First-principles data

AlCu (space group P6/mmm), -2.4% uniaxial strain along [1-100] / HSEsol / frequency of the lowest Γ-point optical mode (negative values denote imaginary frequencies): 58.62 1/cm
BaSO3 (space group P21/m) / PBEsol+D3(BJ) / calculated smallest direct gap: 4.272 eV
Mg2ScTaO6 (space group R3), +1.5% biaxial strain in the (0001) plane, other dimensions held / AM05 / calculated E_gap: 4.34 eV
β-InSe (space group P63/mmc), under uniaxial strain of -1% in the [11-20] direction / r2SCAN+D4 / mean atomic volume: 29.8 Å^3/atom
Ba4SbTe2Br (space group I4/mmm) / r2SCAN+D3(BJ) / mean atomic volume: 42.5 Å^3/atom
mercury zinc telluride HgZn2Te3 (space group Imm2) / DD-r2SCANH / calculated E_gap: 1.41 eV
La2PtAu intermetallic (space group R-3m) / GGA-PBEsol / frequency of the lowest Γ-point optical mode (negative values denote imaginary frequencies): 73.18 1/cm / phonon-limited basal-plane resistivity at 300 K: 16.65 μΩ-cm / c-axis ρ_e-ph at 300 K: 17.30 μΩ-cm / electron-phonon coupling strength λ: 0.321 / electron mean free path (EMFP) at 300 K: 10.72 nm
tungsten molybdenum nitride WMoN (space group P4/nmm), with the lattice vectors of VMoN / PBEsol+DMFT / largest persistent d-electron local moment in the paramagnet: 0.016 μ_B / highest instantaneous on-site magnetic moment of the d electrons: 1.699 μ_B / effective mass enhancement: 1.050